First-principles data

When ZrY2MgN4 (I-42m) is calculated with MACE-MPA-0 (machine-learned potential), the elastic constant C44 is 50.48 GPa, the Poisson's ratio (Hill average) is 0.344, the longitudinal speed of sound in a polycrystal is 6.009 km/s, the transverse speed of sound in a polycrystal is 2.933 km/s and the elastic Debye temperature is 384.6 K.

We ran SevenNet-l3i5+D3(BJ) (machine-learned potential) on CdMg2TeO6 (R3) and found that its elastic constant C44 is 45.31 GPa, its Poisson's ratio (Hill average) is 0.318, its longitudinal speed of sound in a polycrystal is 6.100 km/s, its transverse speed of sound in a polycrystal is 3.151 km/s and its elastic Debye temperature is 463.5 K.

When Ga7As4Sb3 (R3m) is calculated with MACE-MPA-0 (machine-learned potential), the elastic constant C44 is 23.03 GPa, the Poisson's ratio (Hill average) is 0.279, the Vickers hardness (empirical estimate) is 3.932 GPa, the longitudinal speed of sound in a polycrystal is 4.041 km/s, the transverse speed of sound in a polycrystal is 2.239 km/s and the elastic Debye temperature is 249.6 K.

When In5NAs3Sb (R3m) is calculated with SevenNet-0 (machine-learned potential), the elastic constant C44 is 11.12 GPa, the Poisson's ratio (Hill average) is 0.378, the Vickers hardness (empirical estimate) is 1.905 GPa, the longitudinal speed of sound in a polycrystal is 3.390 km/s, the transverse speed of sound in a polycrystal is 1.502 km/s and the elastic Debye temperature is 166.7 K.

We ran PET-OMAD-S (machine-learned potential) on TlCuSe2 (I-42d) and found that its elastic constant C44 is 26.81 GPa, its highest zone-centre vibration of the computed cell is 201.0 cm⁻¹, its Poisson's ratio (Hill average) is 0.352, its longitudinal speed of sound in a polycrystal is 3.352 km/s, its transverse speed of sound in a polycrystal is 1.600 km/s and its elastic Debye temperature is 183.0 K.

When WNiF6 (R-3) is calculated with MACE-MPA-0 (machine-learned potential), the elastic constant C44 is 31.09 GPa, the Poisson's ratio (Hill average) is 0.224, the longitudinal speed of sound in a polycrystal is 3.141 km/s, the transverse speed of sound in a polycrystal is 1.873 km/s and the elastic Debye temperature is 253.8 K.

We ran PET-MAD-S 1.6 (machine-learned potential) on InGa3N3Sb (P3m1) (remark: doubtful: the cell is unstable against strain in DFT) and found that its elastic constant C44 is 8.68 GPa and its Poisson's ratio (Hill average) is 0.329.

When Au5W (R32) is calculated with EAM (force field), the elastic constant C44 is 24.08 GPa, the Poisson's ratio (Hill average) is 0.415, the longitudinal speed of sound in a polycrystal is 3.311 km/s, the transverse speed of sound in a polycrystal is 1.261 km/s and the elastic Debye temperature is 164.6 K.

We ran PET-MAD-S 1.6 (machine-learned potential) on In2MgGeN4 (I-42m) and found that its elastic constant C44 is 111.3 GPa, its Poisson's ratio (Hill average) is 0.286, its longitudinal speed of sound in a polycrystal is 6.438 km/s, its transverse speed of sound in a polycrystal is 3.523 km/s and its elastic Debye temperature is 489.5 K.

We ran PET-MAD-S 1.6 (machine-learned potential) on CuVTi2 (P42/mmc) and found that its elastic constant C44 is 49.87 GPa, its Poisson's ratio (Hill average) is 0.295, its longitudinal speed of sound in a polycrystal is 5.654 km/s, its transverse speed of sound in a polycrystal is 3.049 km/s and its elastic Debye temperature is 416.3 K.

When ordered Hf0.25Zr0.75Br2 (R3m) is calculated with SevenNet-0+D3(BJ) (machine-learned potential), the elastic constant C44 is 1.94 GPa and the Poisson's ratio (Hill average) is 0.342.

We ran SevenNet-0 (machine-learned potential) on Rb3LaBr6 (R-3) and found that its elastic constant C44 is 3.30 GPa, its Poisson's ratio (Hill average) is 0.363, its longitudinal speed of sound in a polycrystal is 1.951 km/s, its transverse speed of sound in a polycrystal is 0.905 km/s and its elastic Debye temperature is 84.35 K.

When AgFe2IO6 (R3) is calculated with DFT (PBEsol), the elastic constant C44 is -0.29 GPa and the largest spin moment on one atom is 3.522 μB.

We ran PET-OMAD-S+D3(BJ) (machine-learned potential) on ordered Zn0.25Cd0.75Te (P3m1) and found that its elastic constant C44 is 12.57 GPa, its Poisson's ratio (Hill average) is 0.359, its longitudinal speed of sound in a polycrystal is 3.295 km/s, its transverse speed of sound in a polycrystal is 1.544 km/s and its elastic Debye temperature is 164.0 K.

When Mo3TiC2Sn2 (P3m1) is calculated with PET-OMAD-S (machine-learned potential), the elastic constant C44 is 74.89 GPa, the Poisson's ratio (Hill average) is 0.322, the longitudinal speed of sound in a polycrystal is 5.377 km/s, the transverse speed of sound in a polycrystal is 2.756 km/s and the elastic Debye temperature is 377.5 K.

We ran PET-OMAD-S (machine-learned potential) on LiCsS (P4/nmm) and found that its elastic constant C44 is 16.10 GPa, its Poisson's ratio (Hill average) is 0.207, its longitudinal speed of sound in a polycrystal is 3.353 km/s, its transverse speed of sound in a polycrystal is 2.039 km/s and its elastic Debye temperature is 229.5 K.